First-principles data

Task: estimate the rev-vdW-DF2 result for the RuOF4* + Si* → RuOF3* + SiF* step on the (0001) surface of Ru (remark: this method missed its lab check).
Answer: activation energy E_a (reference: reactants adsorbed separately) 0.42 eV

Task: estimate the optB88-vdW//rev-vdW-DF2 result for the Mo(CH2CHCH2)4* + O* → Mo(CH2CHCH2)3* + CH2CH(CH2)O* step on the (110) surface of Mo (remark: the same calculation in rev-vdW-DF2 missed its lab check; only an estimate, as no saddle converged).
Answer: activation energy E_a (reference: reactants adsorbed separately) 2.21 eV

Task: estimate the optB88-vdW//rev-vdW-DF2 result for the Rh(C2H5)(CO)2* + H* → Rh(CO)2* + C2H6* step on the (111) surface of Rh (remark: the same calculation in rev-vdW-DF2 missed its lab check).
Answer: activation energy E_a (reference: reactants adsorbed separately) 1.03 eV

Task: estimate the optB88-vdW//rev-vdW-DF2 result for the reaction Al(C2H5)3Cl* + Ti(N(CH3)2)2Cl* → Ti(N(CH3)2)2(C2H5)Cl* + Al(C2H5)2Cl* on Al-terminated γ-TiAl(110) (remark: the same calculation in rev-vdW-DF2 missed its lab check; DFT didn't follow the whole path).
Answer: activation energy E_a (reference: reactants adsorbed separately) 1.21 eV

Q: What does r²SCAN+rVV10//rev-vdW-DF2 give for the reaction MoH2Cp2* + H* → MoH2(Cp)* + CpH* on Si-terminated Mo3Si(110) (remark: the same calculation in rev-vdW-DF2 missed its lab check; the saddle is only one stage's, and another may be higher; DFT didn't follow the whole path)?
A: The activation energy E_a (reference: reactants adsorbed separately) is 0.75 eV.

Q: What does RPBE//rev-vdW-DF2 give for the reaction TiCl* + H* → Ti* + HCl* on Si-terminated C54-TiSi2(111)?
A: The activation energy E_a (reference: reactants adsorbed separately) is 2.25 eV.

Task: estimate the RPBE//rev-vdW-DF2 result for the reaction H2O* + O* → 2 OH* on Mo/Si-terminated tetragonal MoSi2(110) (remark: a lower minimum lies just before the saddle).
Answer: activation energy E_a (reference: reactants adsorbed separately) 0.34 eV

Task: estimate the rev-vdW-DF2 result for the reaction (EtCp)* + O* → cyclo[C(CHCH3)CHCHCHCH]* + OH* on Ir(111) (remark: this method missed its lab check; the barrier may be too low, as DFT didn't follow the whole path).
Answer: activation energy E_a (reference: reactants adsorbed separately) 1.06 eV